Computed values

crystal, symmetry, system, theory, result
CaSnO3, -, "(110) surface slab, with a thickness of about 12 Å, orientation given in the ordered crystal's own axes", DFT (PBEsol), calculated smallest direct gap 1.644 eV
La2Zr3Zn2, R3m, "(11-20) surface, 10.2 Å film", r2SCAN meta-GGA, density of states within about 0.2 eV of the Fermi level 1.073 states/eV per atom